Simulation summary

Calculations on a neutral N vacancy (site 1 of 8) in ScInAl6N8 in P3m1 (64-atom cell, from the pure elements) with r²SCAN yield a formation enthalpy of 6.14 eV.
With PBEsol, we obtain for Vac_Se× (site 2 of 3) in ordered Cd0.8Hg0.2S0.4Se0.6 in P1, #1 (30-atom supercell, referenced to the pure elements) a formation enthalpy of 2.13 eV.
With HSE06, we obtain for Vac_Ga× (site 4 of 6) in Ga3PAs2 in P3m1, #156 (36-atom supercell, referenced to the pure elements) (remark: doubtful: it includes the strain energy of another functional's geometry) a formation enthalpy of 4.18 eV.
With r²SCAN, we obtain for Vac_O× (site 4 of 8) in ordered Mg0.5Cd0.125Zn0.375O in P1, #1 (32-atom supercell, referenced to the pure elements) a formation enthalpy of 3.51 eV.
With r²SCAN+SOC, we obtain for Al_Ru× (next to 4 Al, 4 Nb and 6 Ru) in NbRu4CuAl4 intermetallic in Amm2, #38 (40-atom supercell, referenced to the pure elements) (remark: doubtful: it includes the strain energy of another functional's geometry) a formation enthalpy of 1.31 eV.
Calculations on Vac_S× in cesium gold tin sulfide (Cs2Au2SnS4) in Fddd, #70 (36-atom supercell, referenced to the pure elements) with r²SCAN+D3(BJ)-ATM yield a formation enthalpy of 1.74 eV.
Calculations on a neutral Rh vacancy in Mg2RhSi in P63/mmc (32-atom cell, from the pure elements) with r²SCAN-L (remark: doubtful: it includes the strain energy of another functional's geometry) yield a formation enthalpy of 3.48 eV.
Calculations on Vac_Ta× in a sheet of zirconium tantalum selenide (Zr2TaSe6) (36-atom supercell, referenced to the pure elements) with PBEsol yield a formation enthalpy of 4.13 eV.
Calculations on Hf_Pt× in MgHfPtPd intermetallic in F-43m, #216 (32-atom supercell, referenced to the pure elements) with SevenNet-0 (machine-learned potential) yield a formation enthalpy of 2.89 eV.
Calculations on a neutral As vacancy (site 2 of 6) in In4Al3As6Sb in Cm (42-atom cell, from the pure elements) with SevenNet-l3i5+D3(BJ) (machine-learned potential) yield a formation enthalpy of 1.77 eV.
With PBEsol, we obtain for Y_In× (site 2 of 2) in cesium yttrium indium bromide (CsYIn2Br6) in R3, #146 (30-atom supercell, referenced to the pure elements) a formation enthalpy of -0.03 eV.
With MACE-MPA-0 (machine-learned potential), we obtain for O_i× in lead cadmium tin telluride (Pb3CdSn2Te6) in Pm, #6 (24-atom supercell, referenced to the pure elements) a formation enthalpy of -0.88 eV.
Calculations on a neutral C vacancy in LaY2AlC in P4/mmm (40-atom cell, from the pure elements) with PET-OMat-S (machine-learned potential) yield a formation enthalpy of 0.93 eV.
Calculations on Vac_Ca× in rubidium calcium chloride (RbCaCl3) in R3c, #161 (40-atom supercell, referenced to the pure elements) with r²SCAN+D3(BJ) yield a formation enthalpy of 10.73 eV.
Calculations on a neutral N interstitial in TaNb14Mo in P4/mmm (32-atom cell, from the pure elements) with GAM (remark: doubtful: it includes the strain energy of another functional's geometry) yield a formation enthalpy of -1.01 eV.
With r²SCAN+SOC, we obtain for a neutral Cu vacancy (site 3 of 3) in Ca2Cu4AlGe3 in P-4m2 (30-atom cell, from the pure elements) (remark: doubtful: it includes the strain energy of another functional's geometry) a formation enthalpy of 0.99 eV.
With HSE06, we obtain for Fe_Ni× in FeCo3Ni3 intermetallic in P63/m, #176 (28-atom supercell, referenced to the pure elements) (remark: doubtful: it includes the strain energy of another functional's geometry) a formation enthalpy of 0.28 eV.
Calculations on a neutral Ar interstitial in RbGeF2Cl in P21/m (40-atom cell, from the pure elements) with PET-OMat-S+D3(BJ) (machine-learned potential) yield a formation enthalpy of 0.84 eV.
With PBEsol+D3, we obtain for Vac_Zn× (site 3 of 7) in ordered Mg0.125Zn0.875O in Cm, #8 (32-atom supercell, referenced to the pure elements) (remark: doubtful: it includes the strain energy of another functional's geometry) a formation enthalpy of 6.23 eV.
Calculations on Pd_Ni× (site 3 of 3) in palladium nickel selenide (PdNi3Se6) in R3, #146 (30-atom supercell, referenced to the pure elements) with r²SCAN yield a formation enthalpy of 0.05 eV.
With r²SCAN, we obtain for Nb_i× in Ti4NbAl5 intermetallic in Cm, #8 (30-atom supercell, referenced to the pure elements) (remark: doubtful: a label or description may not fit the structure that was computed) a formation enthalpy of 2.40 eV.
With HSE06, we obtain for Vac_N× (site 5 of 5) in ordered Ga0.2Al0.8N in Cm, #8 (50-atom supercell, referenced to the pure elements) (remark: doubtful: it includes the strain energy of another functional's geometry) a formation enthalpy of 6.32 eV.
Calculations on O_i× in barium copper nitride (Ba2CuN2) in I4/mmm, #139 (25-atom supercell, referenced to the pure elements) with LDA (remark: doubtful: it includes the strain energy of another functional's geometry) yield a formation enthalpy of -2.40 eV.
With r²SCAN, we obtain for Vac_K× (9-fold site) in ordered Cs1.5Rb0.5KBi in P3m1, #156 (32-atom supercell, referenced to the pure elements) a formation enthalpy of 1.30 eV.